isolated Si⁰–Pb⁰ atom pair, lowest electronic state found, classical scattering, repulsive part of the potential, vs. center-of-mass energy by scalar-relativistic r2SCAN (remark: not checked against measurements) → transport cross section at 100 eV 4.22 Å², transport cross section at 300 eV 2.61 Å², transport cross section at 1000 eV 1.39 Å², transport cross section at 3000 eV 0.698 Å²
thermal ALD of MoSi2 on Si-terminated tetragonal MoSi2(112) from Mo(N(CH3)2)4, then Si2H6, doses: 10 Pa for 2 s then 100 Pa for 10 s, with 5 s purges by a mean-field microkinetic model on r2SCAN+rVV10//rev-vdW-DF2 (worse than guessing on published processes) (remark: this model missed its lab check; growth from the precursor alone may be false; the model has no sink for the precursor's carbon, so any that stays limits growth; saturation is unsure, as dense layers rebuild the surface; no growth of MoSi2, with solid Si3N4 favoured; that may be false, as this functional puts deposition too far uphill) → net Mo GPC at 100 °C 0.00 atoms/nm², net Si GPC at 100 °C 0.00 atoms/nm²